1. NbTi₃O₈ (space group Cm), neutral missing O atom (site 6 of 8), 36-atom cell, from the pure elements: r2SCAN defect formation energy 5.72 eV
2. Ca₂PtAl₃ (space group P6₃/mmc), neutral Al-on-Pt antisite defect, 36-atom cell, from the pure elements: MS-PBEl (remark: doubtful: it includes the strain energy of another functional's geometry) defect formation energy 2.35 eV